Q: What does HSE06 ΔSCF on r²SCAN geometries give for a vacancy–hydrogen defect pair (V_In–H_i) in InGaZnO4 (P2/m, #10) (Ga and Zn ordered in rows, charge -2, on the In site with 6 O at 2.15 to 2.21 Å, atom: O with 1 Zn at 1.89 Å and 2 In at 2.06 Å, 2.4 Å from the defect) (remark: such values missed their lab check)?
A: The core-level O 1s binding-energy shift (relative to the same site in the perfect crystal) is -1.64 eV and the core-level O 1s binding-energy shift (relative to the mean over O's sites in the perfect crystal) is -1.88 eV.